Computed values

CoPd6Cu [Fm-3m] by r2SCAN -> total magnetic moment per atom 0.5 Bohr magnetons per atom